First-principles data

We ran RPBE on diffusion of the pair of substitutional Al and a vacancy on Ti sites along the Σ13 (510)[001] symmetric tilt grain boundary in rock-salt TiN (remark: not checked against measurements) and found that its E_seg relative to the same defect in bulk TiN (negative = bound) is -0.57 eV.